Compound  Space group  System  Method  Remark  Result
rhombohedral Ga₅N₃As₂  R3m, #160  +2% biaxial strain parallel to (101̄0), zero out-of-plane strain  CHGNet 0.3.0 (machine-learned potential)  -  strain energy per atom 5.801 meV/atom; mean in-plane stress σ∥ (positive = tensile) 2.588 GPa
rhombohedral KRhSe₂  R3m, #160  +3% biaxial strain parallel to (0001), zero out-of-plane strain  PET-OMAD-S (machine-learned potential)  -  strain energy per atom 17.75 meV/atom; mean in-plane stress σ∥ (positive = tensile) 4.031 GPa
tetragonal Sr₄SnTe₅  I4/mmm, #139  uniaxial strain ∥ [001]: -0.75%  MACE-MPA-0 (machine-learned potential)  -  strain energy per atom 0.554 meV/atom; tension-positive uniaxial stress -0.647 GPa
WC-type TaN  -  (101̄0) biaxial strain, ε = -1.5%  hybrid DFT (HSE06)  -  strain energy per atom 13.41 meV/atom; mean in-plane stress σ∥ (positive = tensile) -13.82 GPa
zinc-blende InSb  F-43m  +1.2% uniaxial strain along [001]  WC  -  strain energy per atom 0.450 meV/atom; tension-positive uniaxial stress 0.436 GPa
hexagonal Mn₃Ge  -  (112̄0) biaxial strain, ε = -1.2%  PET-OMat-S (machine-learned potential)  -  strain energy per atom 1.982 meV/atom; mean in-plane stress σ∥ (positive = tensile) -2.961 GPa
orthorhombic Na₂InGaH₄  Amm2, #38  uniaxial strain ∥ [001]: +1.6%  DFT (r2SCAN)  -  strain energy per atom 0.492 meV/atom; tension-positive uniaxial stress 0.609 GPa
tetragonal AgGaSe₂  P4̄m2, #115  uniaxial strain ∥ [110]: +0.8%  LAK  -  strain energy per atom 0.105 meV/atom; tension-positive uniaxial stress 0.142 GPa
monoclinic ordered MgS₀.₂₅Te₀.₇₅  Cm, #8  (001) biaxial strain, ε = +2%  DFT-PBEsol  -  strain energy per atom 3.339 meV/atom; mean in-plane stress σ∥ (positive = tensile) 0.871 GPa
trigonal ordered MgS₀.₅Te₀.₅  P3m1, #156  (0001) biaxial strain, ε = +0.75%  PET-OMAD-S (machine-learned potential)  -  strain energy per atom 0.617 meV/atom; mean in-plane stress σ∥ (positive = tensile) 0.477 GPa
Rb3CdH5  I4/mcm  +2.4% biaxial strain in the (001) plane, other dimensions held  PET-MAD-S 1.6 (machine-learned potential)  -  strain energy per atom 2.382 meV/atom; mean in-plane stress σ∥ (positive = tensile) 0.718 GPa
tetragonal RbKCaH₄  I4mm, #107  sheared by +1.8% between the [001] and [100] axes  SevenNet-l3i5 (machine-learned potential)  -  strain energy per atom 0.282 meV/atom; shear stress τ 0.240 GPa
RbNaMgO2  C2/c  -1.5% biaxial strain in the (001) plane  r²SCAN+D3(BJ)  -  strain energy per atom 2.428 meV/atom; mean in-plane stress σ∥ (positive = tensile) -1.692 GPa
ZnTe  -  sheared by +3% between the [001] and [110] axes  MACE-MPA-0 (machine-learned potential)  -  strain energy per atom 2.409 meV/atom; shear stress τ 0.860 GPa
tetragonal Cd₂SiS₄  I4̄2m, #121  [100] axis strained by +3%, remaining dimensions unchanged  DFT (r2SCAN)  -  strain energy per atom 3.654 meV/atom; tension-positive uniaxial stress 1.567 GPa
tetragonal YScIn₂N₄  I4̄m2, #119  (001) biaxial strain, ε = +3%  MS0  -  strain energy per atom 16.46 meV/atom; mean in-plane stress σ∥ (positive = tensile) 7.021 GPa
rhombohedral ordered Si₀.₅Ge₀.₅  R3̄m, #166  (0001) biaxial strain, ε = -0.75%  GFN1-xTB (tight binding)  -  strain energy per atom 1.387 meV/atom; mean in-plane stress σ∥ (positive = tensile) -1.292 GPa
orthorhombic ordered Sc₀.₇₅Ga₀.₂₅N  Pmmm, #47  +2.4% biaxial strain parallel to (010), zero out-of-plane strain  DFT (r2SCAN)  -  strain energy per atom 18.32 meV/atom; mean in-plane stress σ∥ (positive = tensile) 10.69 GPa
tetragonal MgCd₂HgS₄  I4̄2m, #121  +1% biaxial strain parallel to (001), zero out-of-plane strain  DFT-PBEsol  -  strain energy per atom 1.855 meV/atom; mean in-plane stress σ∥ (positive = tensile) 1.200 GPa
cubic LaFeF₆  Fm3̄m, #225  (110) biaxial strain, ε = +1.6%  PET-OMat-S (machine-learned potential)  -  strain energy per atom 3.407 meV/atom; mean in-plane stress σ∥ (positive = tensile) 1.694 GPa
tetragonal SrCu₂Te₂  I4/mmm, #139  uniaxial strain ∥ [100]: -1.2%  rev-vdW-DF2  -  strain energy per atom 1.012 meV/atom; tension-positive uniaxial stress -1.067 GPa
trigonal BaHfV₂O₈  P3̄m1, #164  (101̄0) biaxial strain, ε = -1%  PET-MAD-S 1.6 (machine-learned potential)  -  strain energy per atom 1.085 meV/atom; mean in-plane stress σ∥ (positive = tensile) -1.057 GPa
zinc blende HgSe  -  uniaxial strain ∥ [111]: -1.5%  PBEsol+D3(BJ)  -  strain energy per atom 1.094 meV/atom; tension-positive uniaxial stress -0.798 GPa
monoclinic Ca₂Sn₃O₈  C2/m, #12  uniaxial strain ∥ [010]: +2%  DFT (r2SCAN)  -  strain energy per atom 3.030 meV/atom; tension-positive uniaxial stress 3.474 GPa
rhombohedral AlSiS  R3̄m, #166  +1.5% biaxial strain parallel to (0001), zero out-of-plane strain  r²SCAN+D3(BJ)  -  strain energy per atom 5.017 meV/atom; mean in-plane stress σ∥ (positive = tensile) 2.491 GPa
hexagonal ordered Ge₀.₅Si₀.₅C  P6̄m2, #187  [11̄00] axis strained by +1.5%, remaining dimensions unchanged  r²SCAN+D3(BJ)  -  strain energy per atom 5.056 meV/atom; tension-positive uniaxial stress 7.258 GPa
Al6Si5  R-3c  -1.6% biaxial strain in the (0001) plane  r²SCAN+D3(BJ)-ATM  -  strain energy per atom 5.374 meV/atom; mean in-plane stress σ∥ (positive = tensile) -2.873 GPa
rhombohedral Ga₅PAsSb₃  R3m, #160  +1.6% biaxial strain parallel to (101̄0), zero out-of-plane strain  PET-OMAD-S (machine-learned potential)  -  strain energy per atom 5.215 meV/atom; mean in-plane stress σ∥ (positive = tensile) 1.985 GPa
rhombohedral MgHgZn₂S₄  R3m, #160  (0001) biaxial strain, ε = -2.4%  r²SCAN+D4  -  strain energy per atom 9.501 meV/atom; mean in-plane stress σ∥ (positive = tensile) -3.005 GPa
orthorhombic Cu₂HgZrSe₂Te₂  Fmm2, #42  (100) biaxial strain, ε = +2%  DFT (LDA)  -  strain energy per atom 5.492 meV/atom; mean in-plane stress σ∥ (positive = tensile) 1.731 GPa
weberite-type La₃TaO₇  Cmcm, #63  uniaxial strain ∥ [100]: -0.5%  PET-OMat-S (machine-learned potential)  -  strain energy per atom 0.196 meV/atom; tension-positive uniaxial stress -0.831 GPa
B19 MoIr  Pmma, #51  uniaxial strain ∥ [001]: -3%  DFT-PBEsol  doubtful  strain energy per atom 22.93 meV/atom